trigonal Pt-Al compound Pt2Al3 (space group P-3m1, no. 164) / DFT (r2SCAN) / permittivity at 633 nm (ε1): 5.5 / permittivity at 633 nm (ε2): 9.2
monoclinic C5H5ClN2 (space group P21/c, no. 14) / r²SCAN+rVV10 / electrons per atom (filled shells, C 2p): 2.7 / band centre from the valence band top (filled shells, C 2p): -5.60 eV / electrons per atom (filled shells, H 1s): 0.6 / band centre from the valence band top (filled shells, H 1s): -6.83 eV / electrons per atom (filled shells, N 2p): 3.8 / band centre from the valence band top (filled shells, N 2p): -5.08 eV